{"formula": "aqueous species Sn(NH3)2(OH)(H2O)⁺", "case": "disphenoidal, singlet", "xc": "B3LYP-D4/C-PCM with 12 explicit outer waters", "average Sn–N(NH₃) bond distance [angstrom]": 2.354, "mean tin–oxygen distance for coordinated OH⁻ [angstrom]": 2.106, "average Sn–O distance to the coordinated water molecules [angstrom]": 2.811, "hydrogen-bond number NHB (donor: solute, acceptor: outer waters)": 4, "total number of HBs accepted from the outer solvating waters": 3}